First-principles data

CaCH2O3Cl (C2/m, no. 12) (+2% biaxial strain in the (001) plane) was studied in GGA-PBEsol, where its longest O–neighbour distance in the first coordination sphere equals 1.267 angstrom and its out-of-plane strain ε⊥ for the (001) orientation equals -1.448 %.

Within r²SCAN, NbWTi2O8 (Immm) (+3% uniaxial strain along [100]) is found to have a longest Ti–neighbour distance in the first coordination sphere of 2.001 angstrom and an average transverse strain of -0.955 %.